Simulation summary

the gas-phase reaction SiCl4(NCMe) → SiCl4 + MeCN (NCMe: acetonitrile) was studied in ωB97M(2)//PBE0-D3(BJ) (remark: not checked against measurements; a ligand is only loosely held), where its bond dissociation enthalpy at 298 K equals 6.1 kJ/mol.
wurtzite AlN with Sc on 33.3% of the cation sites, with the dopants filling whole columns along c (stress-free, Al32Sc16N48 cell) was studied in DFT (r2SCAN) (remark: the same calculation in r2SCAN+rVV10 missed its lab check), where its electromechanical coupling kt² equals 17.2 %.
Within hybrid DFT (HSE06), tin substituting for sulfur in a free-standing black-phosphorus-like puckered SnS monolayer (remark: not checked against measurements) is found to have a formation energy when neutral (from α-Sn and α-S) of 2.66 eV, a formation energy when neutral (Sn-rich) of 1.84 eV and a formation energy when neutral (S-rich) of 3.48 eV.
B on Si's site next to N on O's site in α-quartz SiO2 in P3221 (charge 0, spin 1, about C1 symmetry, nucleus: O with 2 Si at 1.59 to 1.62 Å, 2.73 Å from the atom with the most spin) was studied in r²SCAN on HSE06 geometries (remark: the ground state is unsure; HSE06, which gave the structure, may spread the hole too far; in a test radical the isotropic part was over 25% off the all-electron value), where its isotropic ¹⁷O hyperfine coupling a equals -1.33 MHz and its axial ¹⁷O hyperfine coupling b (A∥ = a + 2b) equals -2.80 MHz.
An ordered monolayer of the thiol C4H10S (R-SH → RS* + ½ H2, R = butyl) on clean Au(111) was studied in BEEF-vdW on rev-vdW-DF2 geometries (remark: this kind of calculation missed its lab check; without the metal adatoms that real thiolates bind; without the herringbone reconstruction), where its packing density with the lowest energy per molecule (out of 3.92, 4.58 and 5.49) equals 3.92 molecules/nm².
Within PW6B95-D3(BJ)//ωB97X-D3(BJ), the gas-phase reaction Al(CH3)3 + B(OH)(OSiH3)2 → Al(OB(OSiH3)2)(CH3)2 + CH4 (second reactant: a molecular model of boron's hydroxyl; surface modeled: silica) (remark: not checked against measurements) is found to have an activation enthalpy at 298 K (from separated reactants, singlet path) of -13.5 kJ/mol.
Within transition-state theory on ωB97M-V//r²SCAN+rVV10, the reaction O-H* + Ru(EtCp)(dmpd) → O-Ru(dmpd)* + EtCpH (Ru(EtCp)(dmpd) = (2,4-dimethylpentadienyl)(ethylcyclopentadienyl)ruthenium) on OH- and NH-terminated β-Si$_3$N$_4$(0001) (6.0 OH/nm², 6.0 NH/nm²) (A = 1.50 nm², P = 10 Pa) (remark: r2SCAN+rVV10 missed its lab check on sticking probabilities; the slab has a lower form; with estimated vibrations) is found to have a log10 of the rate constant of the reaction from the adsorbed state in s⁻¹ (250 °C) of -6.7.
Within ωB97M-V//ωB97X-D3(BJ), the gas-phase dissociative ionization e⁻ + SiH3(OiPr) → SiH3⁺ + OiPr + 2 e⁻ (remark: not checked against measurements) is found to have a thermochemical threshold energy at 0 K of 12.73 eV.